Computed values

Task: estimate the transition-state theory on r2SCAN+rVV10 result for the reaction Hf(MeCp)2Me(OMe) → Hf(MeCp)2(OMe)* + Me* (opening one of the surface's Si-O bonds; Hf(MeCp)2Me(OMe) = methoxo(methyl)bis(methylcyclopentadienyl)hafnium) on dried amorphous SiO2, with strained, exposed Si and 1.4 free OH per nm² (1.45 nm² cell, gas at 10 Pa) (remark: this method missed its lab check on sticking probabilities; a higher saddle may lie on the way; one patch of a glass that a learned potential made; the slab has a lower form).
Answer: log10(net TOF / s⁻¹) at 150 °C, without competing reactions 3.1, log10(net TOF / s⁻¹) at 250 °C, without competing reactions 4.0, log10(net TOF / s⁻¹) at 350 °C, without competing reactions 3.9 and log10(net TOF / s⁻¹) at 450 °C, without competing reactions 3.1

Q: What does transition-state theory on rev-vdW-DF2//r2SCAN+rVV10 give for the reaction Hf(NMe2)4 → Hf(NMe2)3* + NMe2* (Hf(NMe2)4 = tetrakis(dimethylamido)hafnium) at a full inhibitor layer of octylphosphonic acid (bound by OctPO3H2 → PC8H18O3* + ½ H2; 5.7 per nm²), less one molecule per cell, on bare Ru(0001) slab (1.57 nm² cell, gas at 10 Pa) (remark: not checked against measurements; a surface atom is drawn up, over an unknown barrier; from a constrained structure, not a true saddle; the final products' energy is unknown; the reference layer relaxed to a lower form; with estimated vibrations)?
A: The log10(net TOF / s⁻¹) at 150 °C, without competing reactions is -105.1, the log10(net TOF / s⁻¹) at 250 °C, without competing reactions is -86.3 and the log10(net TOF / s⁻¹) at 350 °C, without competing reactions is -73.5.

Q: What does transition-state theory on ωB97M-V//r2SCAN+rVV10 give for the reaction O-H* + HfCpCl3 → O-HfCl3* + CpH (HfCpCl3 = trichloro(cyclopentadienyl)hafnium) at a full inhibitor layer of butanethiol (bound by BuSH + OH* → C4H9S* + H2O; 3.3 per nm²) on amorphous HfO2 surface bearing 6.7 OH groups per nm² (1.19 nm² cell, gas at 10 Pa) (remark: not checked against measurements; a surface atom is drawn up, over an unknown barrier; an unconfirmed saddle; one patch of a glass that a learned potential made; the separated products may be too high; with estimated vibrations)?
A: The log10(net TOF / s⁻¹) at 150 °C, without competing reactions is -17.3, the log10(net TOF / s⁻¹) at 250 °C, without competing reactions is -11.6 and the log10(net TOF / s⁻¹) at 350 °C, without competing reactions is -9.5.

Q: What does transition-state theory on r2SCAN+rVV10 give for the reaction Hf(NMe2)4 → C8H23HfN4* + H* (by C-H scission; Hf(NMe2)4 = tetrakis(dimethylamido)hafnium) at a full inhibitor layer of butanethiol (bound by BuSH → C4H9S* + ½ H2; 6.1 per nm²) on bare W(110) slab (1.48 nm² cell, gas at 10 Pa) (remark: not checked against measurements; from a constrained structure, not a true saddle; the final products' energy is unknown; with estimated vibrations)?
A: The log10(net TOF / s⁻¹) at 150 °C, without competing reactions is -84.6, the log10(net TOF / s⁻¹) at 250 °C, without competing reactions is -69.8 and the log10(net TOF / s⁻¹) at 350 °C, without competing reactions is -59.6.

Task: estimate the transition-state theory on r2SCAN+rVV10 result for the reaction [C5H7O2]* + MoF6 → F* + [C5H7O2]MoF5* at a full inhibitor layer of acetylacetone (enol) (bound by Hacac → C5H7O2* + ½ H2; 3.3 per nm²) on bare Mo(110) (1.54 nm² cell, gas at 10 Pa) (remark: not checked against measurements; each molecule is taken to wait as the bound ion; the adsorbed precursor is ionized, so this holds only at about one per cell; the product can fall back, so it assumes a further step that takes 1 s; with estimated vibrations).
Answer: log10(net TOF / s⁻¹) at 250 °C, without competing reactions -13.8, log10(net TOF / s⁻¹) at 400 °C, without competing reactions -8.2 and log10(net TOF / s⁻¹) at 550 °C, without competing reactions -7.0

Task: estimate the transition-state theory on rev-vdW-DF2//r2SCAN+rVV10 result for the reaction MoF5* + H2 → MoHF4* + HF on TiN(111) covered by a full O layer sitting where the next N layer would be, one-third H-terminated, with the O-MoF5* formed by O-H* + MoF6 → O-MoF5* + HF (0.93 nm² cell, gas at 10 Pa) (remark: not checked against measurements).
Answer: log10(net TOF / s⁻¹) at 150 °C, without competing reactions -15.5, log10(net TOF / s⁻¹) at 250 °C, without competing reactions -12.1, log10(net TOF / s⁻¹) at 350 °C, without competing reactions -9.8 and log10(net TOF / s⁻¹) at 450 °C, without competing reactions -8.2

Task: estimate the transition-state theory on rev-vdW-DF2//r2SCAN+rVV10 result for the reaction C4H12NOSi* + H* → C4H13NOSi at a full inhibitor layer of bis(dimethylamino)dimethylsilane (bound by SiMe2(NMe2)2 + H* → SiC4H12N* + C2H7N; 2.8 per nm²) on Co native oxide surface model: wurtzite CoO(0001), 5.7 OH/nm², all bridging (1.40 nm² cell) (remark: r2SCAN+rVV10 missed its lab check on layers' densities and losses; the saddle may be that of another motion; this method nearly closes the oxide's gap).
Answer: log10(net TOF / s⁻¹) at 150 °C, without competing reactions -1.2, log10(net TOF / s⁻¹) at 250 °C, without competing reactions 1.7, log10(net TOF / s⁻¹) at 350 °C, without competing reactions 3.7 and log10(net TOF / s⁻¹) at 450 °C, without competing reactions 5.1

Task: estimate the transition-state theory on r2SCAN+rVV10 result for the reaction [C6H6N]* + MoO2Cl2 → Cl* + [C6H6N]MoO2Cl at a full inhibitor layer of aniline (bound by aniline → C6H6N* + ½ H2; 3.7 per nm²) on bare Cu(110) slab (1.08 nm² cell, gas at 10 Pa) (remark: not checked against measurements; from a constrained structure, not a true saddle; the top may be a constrained point on the way into the layer; with estimated vibrations).
Answer: log10(net TOF / s⁻¹) at 250 °C, without competing reactions 1.8, log10(net TOF / s⁻¹) at 400 °C, without competing reactions 1.3 and log10(net TOF / s⁻¹) at 550 °C, without competing reactions 1.0

Q: What does transition-state theory on optB88-vdW//r2SCAN+rVV10 give for the reaction Ru(EtCp)2 → C14H17Ru* + H* (by C-H scission; Ru(EtCp)2 = bis(ethylcyclopentadienyl)ruthenium) at a full inhibitor layer of (dimethylamino)trimethylsilane (bound by SiMe3(NMe2) → SiC5H14N* + ½ H2; 1.9 per nm²) on bare Ir(111) slab (1.59 nm² cell, gas at 10 Pa) (remark: not checked against measurements; assumes that the H is carried off; with estimated vibrations)?
A: The log10(net TOF / s⁻¹) at 150 °C, without competing reactions is -8.4, the log10(net TOF / s⁻¹) at 250 °C, without competing reactions is -7.3 and the log10(net TOF / s⁻¹) at 350 °C, without competing reactions is -6.5.

Task: estimate the transition-state theory on HSE06-D3(BJ)//r2SCAN+rVV10 result for the reaction N-H* + HfCp(NMe2)3 → N-Hf(NMe2)3* + CpH (HfCp(NMe2)3 = (cyclopentadienyl)tris(dimethylamido)hafnium) on a-Si3N4 slab terminated by NH2 (4.3 nm⁻²) and NH (4.3 nm⁻²) (1.16 nm² cell, gas at 10 Pa) (remark: r2SCAN+rVV10 missed its lab check on sticking probabilities; a lower, reacted state exists; crowded by its periodic images; its edge-sharing tetrahedra may be unusually reactive; one patch of a glass that a learned potential made; the slab has a lower form; with estimated vibrations).
Answer: log10(net TOF / s⁻¹) at 150 °C, without competing reactions -4.9, log10(net TOF / s⁻¹) at 250 °C, without competing reactions -4.8, log10(net TOF / s⁻¹) at 350 °C, without competing reactions -4.7 and log10(net TOF / s⁻¹) at 450 °C, without competing reactions -4.6

Task: estimate the transition-state theory on optB88-vdW//r2SCAN+rVV10 result for the reaction O-H* + MoCl5 → O-MoCl4* + HCl at a full inhibitor layer of trimethoxy(propyl)silane (bound by Si(nPr)(OMe)3 + H* → SiC5H13O2* + CH4O; 2.3 per nm²), less one molecule per cell, on hydroxylated monoclinic ZrO2(-111), with 4.5 bridging OH per nm² (1.33 nm² cell, gas at 10 Pa) (remark: not checked against measurements; other bonds change too; with estimated vibrations).
Answer: log10(net TOF / s⁻¹) at 250 °C, without competing reactions 4.1, log10(net TOF / s⁻¹) at 400 °C, without competing reactions 4.1 and log10(net TOF / s⁻¹) at 550 °C, without competing reactions 4.0

Q: What does transition-state theory on r2SCAN+rVV10 give for the reaction MoCl5 → MoCl4* + Cl* at a full inhibitor layer of bis(dimethylamino)dimethylsilane (bound by SiMe2(NMe2)2 + H* → SiC4H12N* + C2H7N; 2.0 per nm²) on native oxide of molybdenum, modeled as amorphous MoO3 with 4.1 OH per nm² (1.46 nm² cell, gas at 10 Pa) (remark: not checked against measurements; a product has no bond to the surface, and might desorb; a structure isn't fully relaxed; a surface atom is drawn up, over an unknown barrier; an unconfirmed saddle; one patch of a glass that a learned potential made; the product can fall back, so it assumes a further step that takes 1 s; with estimated vibrations)?
A: The log10(net TOF / s⁻¹) at 250 °C, without competing reactions is -1.2, the log10(net TOF / s⁻¹) at 400 °C, without competing reactions is -4.2 and the log10(net TOF / s⁻¹) at 550 °C, without competing reactions is -6.0.

Q: What does transition-state theory on optB88-vdW//r2SCAN+rVV10 give for the reaction Ru(EtCp)(dmpd) → C14H19Ru* + H* (by C-H scission; Ru(EtCp)(dmpd) = (2,4-dimethylpentadienyl)(ethylcyclopentadienyl)ruthenium) on amorphous WO3, OH coverage 4.1 nm⁻² (native WOx model) (1.46 nm² cell, gas at 10 Pa) (remark: r2SCAN+rVV10 missed its lab check on sticking probabilities; a by-product's leaving isn't counted; an upper limit; from a constrained structure, not a true saddle; its electronic state is in doubt; one patch of a glass that a learned potential made; the product can fall back, so it assumes a further step that takes 1 s; with estimated vibrations)?
A: The log10(net TOF / s⁻¹) at 150 °C, without competing reactions is -14.6, the log10(net TOF / s⁻¹) at 250 °C, without competing reactions is -14.6, the log10(net TOF / s⁻¹) at 350 °C, without competing reactions is -14.6 and the log10(net TOF / s⁻¹) at 450 °C, without competing reactions is -14.6.

Task: estimate the transition-state theory on rev-vdW-DF2//r2SCAN+rVV10 result for the reaction Si-H* + MoO2Cl2 → Si-MoO2Cl* + HCl on Si(110):H with one Si–H bond per top-layer atom (1.25 nm² cell, gas at 10 Pa) (remark: this method missed its lab check on sticking probabilities; a higher saddle may lie on the way; a spin crossing wasn't calculated; an unconfirmed saddle; from a constrained structure, not a true saddle; the product isn't quite the equation's).
Answer: log10(net TOF / s⁻¹) at 150 °C, without competing reactions -16.3, log10(net TOF / s⁻¹) at 250 °C, without competing reactions -13.1, log10(net TOF / s⁻¹) at 350 °C, without competing reactions -11.0 and log10(net TOF / s⁻¹) at 450 °C, without competing reactions -9.4